First-principles data

Compound, Space group, System, Method, Remark, Result
tetragonal Ti4MoAl, P4/mmm, on the lattice of V4MoAl, rev-vdW-DF2, -, density of states within about 0.2 eV of the Fermi energy 1.145 states/eV per atom
tetragonal BaInGaTe4, P-42m, -, LAK, doubtful: it includes the strain energy of another functional's geometry, ΔHf -0.92 eV atom⁻¹
NaHgBiS4, I-4, -, PBEsol, without LO-TO splitting, maximum zone-center phonon frequency (no LO-TO splitting) 315 cm^-1
monoclinic Au2ZnSiSe2S2, C2, -, optB86b-vdW, doubtful: this method may have relaxed the cell to another structure than the given one, calculated band gap 1.29 eV
Ta6NiPt3, Amm2, -, HSE06, -, calculated band gap 0.00 eV
trigonal Sr3TiAl2O9, P-3m1, -, PBEsol, -, atomic volume 11.2 Å³/atom
monoclinic AlSiTe3, C2/m, on the lattice of InSiTe3, r2SCAN+rVV10, -, frequency of the lowest Γ-point optical mode (negative values denote imaginary frequencies) 63.16 cm^-1
orthorhombic Zr3MoCN3, Amm2, -, PBEsol, -, atomic volume 11.5 Å³/atom
CaCo2SiSb, I4mm, +2.4% biaxial strain in the (001) plane, HSE06, -, calculated band gap 0.00 eV
rhombohedral RbK4AuSb2, R-3m, -, PBEsol, -, frequency of the lowest Γ-point optical mode (negative values denote imaginary frequencies) 36.84 cm^-1
tetragonal Ba4PbO5, I4, -, LDA, -, calculated band gap 2.18 eV
MgCdZn2Te4, P3m1, -, PBEsol, doubtful, one-third of the trace of the high-frequency dielectric tensor 7.961; direction-averaged lattice contribution to the thermal conductivity at 300 K 4.876 W/(m·K); phonon thermal conductivity κph in the plane normal to c at 300 K 5.375 W/(m·K); lattice thermal conductivity κL along c at 300 K 3.877 W/(m·K); isotropic average of the lattice thermal conductivity tensor at 300 K in the absence of isotopic disorder 4.995 W/(m·K); direction-averaged n(0) 2.821
tetragonal PtAg2Cu4, I4/mmm, -, PBEsol, -, incompressibility 144 GPa
trigonal W2TiSe4Te2, P3m1, on the lattice of W2CrSe4Te2, r2SCAN, -, density of states within about 0.2 eV of the Fermi energy 0.415 states/eV per atom
tetragonal Cu4TiTe4, I-42m, -, PBEsol, doubtful, harmonic mean of the directional hole effective masses 0.801 mₑ
rhombohedral Li4HgSb2, R-3m, -, PBEsol, doubtful, one-third of the trace of the high-frequency dielectric tensor 8.926; direction-averaged n(0) 2.988